Within r2SCAN, LiNi4Cd in F-43m is found to have an EFG Vzz (Li) of 0.00 ×10²¹ V/m², an EFG Vzz (Ni) of 0.14 ×10²¹ V/m², an electric field gradient asymmetry η at the nickel nucleus of 0.00, an abs(CQ) for Ni of 0.558 MHz, a highest pure quadrupole resonance frequency of nickel of 0.279 MHz and an EFG Vzz (Cd) of 0.00 ×10²¹ V/m².

Ni5PdPt4 in P4/mmm was studied in r2SCAN, where its G equals 94.5 GPa, its Young's modulus equals 248 GPa, its Poisson's ratio equals 0.31, its density equals 15 g/cm3, its inverse volume compressibility equals 222 GPa and its universal anisotropy index A^U equals 0.60.

Within r2SCAN, Ti6ON5 in C2/m is found to have an elastic stiffness constant C11 of 501 GPa, an elastic stiffness constant C12 of 163 GPa, an elastic stiffness constant C13 of 167 GPa, an elastic stiffness constant C22 of 497 GPa, an elastic stiffness constant C23 of 176 GPa and an elastic stiffness constant C33 of 484 GPa.

BaZnInSn2 in I-4m2 was studied in r2SCAN, where its enthalpy of formation equals -0.40 eV per atom.

La4CoZn in F-43m was studied in r2SCAN, where its n(La 5d) per atom summed over filled states equals 2.4, its occupied La 5d band center relative to the Fermi level equals -1.37 eV, its n(La 4f) per atom summed over filled states equals 0.2, its occupied La 4f band center relative to the Fermi level equals -1.09 eV, its n(Co 3d) per atom summed over filled states equals 7.9 and its occupied Co 3d band center relative to the Fermi level equals -1.57 eV.

Within r2SCAN, CoC2N4H2 in Pnnm is found to have an avg. spin mag. moment per Co (own + induced) of 3 Bohr magnetons.

Within r2SCAN, EuHfF7 in P21 is found to have a mean Bader charge on europium atoms of 2.38 e, a mean Bader charge on hafnium atoms of 2.94 e and a mean Bader charge on fluorine atoms of -0.76 e.

cobalt aluminate in P3m1 was studied in r2SCAN+U shifted to the HSE06 gap, where its long-wavelength refractive index equals 1.77, its ε_inf equals 3.14, its refractive index at a wavelength of 589 nm equals 1.79, its long-wavelength Δn equals 0.002, its birefringence (λ = 589 nm) equals 0.002 and its Vd equals 57. Measurements on CoAl2O4 (spinel, Fd-3m) find a refractive index of 1.74 (at 589 nm).